Task: estimate the r²SCAN result for monoclinic Ru6Ta5Zr (P2/m).
Answer: mean atomic volume 15.9 Å3/atom

Q: What does r²SCAN give for Ca4Pd3Cu (Pmm2)?
A: The mean atomic volume is 23.4 Å3/atom.

Q: What does r²SCAN give for Co5ZnAl4 (P4/mmm)?
A: The mean atomic volume is 11.4 Å3/atom.

Q: What does r²SCAN give for RbNa2NpO5 (Immm)?
A: The mean atomic volume is 15.9 Å3/atom.